Calculated properties

formula; space group; theory; ΔHf [eV atom⁻¹]
CaCoN; P42/mmc; DFT-PBEsol; -0.68
Si3 W4; P4/nmm; DFT-r2SCAN; -0.18
Sn1 Ti2 Zn3; Amm2; DFT-r2SCAN; -0.27
MnUO4; Imma; r2SCAN+U; -2.99
Bi2 Se6 Te1; C2; r2SCAN+rVV10; -0.24
Cu1 Sr1 Ti1; I4/mmm; DFT-r2SCAN; -0.01
B3 Ba1 C2 N1; C2; DFT-r2SCAN; -0.65
Be4 Hg1 Se5; Cc; r2SCAN+rVV10; -0.76